First-principles data

We ran DFT (r2SCAN) on AuV47N24 (space group Cm, monoclinic) and found that its B_0 is 281 GPa.
We ran r²SCAN+U on double perovskite Ba2ZnMoO6 and found that its B_0 is 141 GPa.
When TiTa3O6 (space group R-3, rhombohedral) is calculated with r²SCAN+rVV10, the B_0 is 176 GPa.
We ran DFT (r2SCAN) on PtTl3 (space group P6322, hexagonal) and found that its B_0 is 45 GPa.
We ran r²SCAN+rVV10 on ordered PrTe0.5S0.5 (space group R3m, rhombohedral) and found that its B_0 is 75 GPa.
When ScZrPb (space group P4/nmm) is calculated with DFT (r2SCAN), the B_0 is 80 GPa.
When Co2CrAl (space group Fm-3m, cubic) is calculated with DFT (r2SCAN), the B_0 is 216 GPa.
When Pb2MgO5 (space group Cmcm, orthorhombic) is calculated with DFT (r2SCAN), the B_0 is 117 GPa.
When NaPt3B (space group P6/mmm, hexagonal) is calculated with DFT-PBEsol, the B_0 is 178 GPa.
When MnBe3 (space group P4/mmm, tetragonal) is calculated with DFT (r2SCAN), the B_0 is 123 GPa.
We ran DFT (r2SCAN) on Zn2GaPN4 (space group I-4) and found that its B_0 is 200 GPa.
We ran r²SCAN+rVV10 on SiSe (space group Cmc21, orthorhombic) and found that its B_0 is 30 GPa.
When YCu4Zn2 (space group I4/mmm) is calculated with r²SCAN+rVV10, the B_0 is 119 GPa.
We ran DFT (r2SCAN) on orthorhombic PtSi (space group Pnma, orthorhombic) and found that its B_0 is 189 GPa.
We ran DFT (r2SCAN) on K2Dy4Cu4Se9 (space group C2/m, monoclinic) and found that its B_0 is 51 GPa.
When ordered ZnPTe0.125SeS1.875 (space group P1, triclinic) is calculated with r²SCAN+D4, the B_0 is 31 GPa.
We ran DFT (r2SCAN) on Ta2Rh5Ga (space group Pbam, orthorhombic) and found that its B_0 is 260 GPa.
We ran DFT (r2SCAN) on Zr6O2N (space group P-31m, trigonal) and found that its B_0 is 173 GPa.
We ran r²SCAN+rVV10 on Cu8Si (space group I4/mmm, tetragonal) and found that its B_0 is 173 GPa.
When YAg2In (space group Fm-3m, cubic) is calculated with DFT (r2SCAN), the B_0 is 85 GPa.
We ran DFT (r2SCAN) on Fe5Co6Al (space group Immm, orthorhombic) and found that its B_0 is 201 GPa.
We ran r²SCAN+rVV10 on La2EuO3 (space group P-3m1) and found that its B_0 is 128 GPa.
When HfZr5C5 (space group C2/m, monoclinic) is calculated with DFT (r2SCAN), the B_0 is 204 GPa.
We ran DFT (r2SCAN) on TiHg (space group P4/mmm, tetragonal) and found that its B_0 is 113 GPa.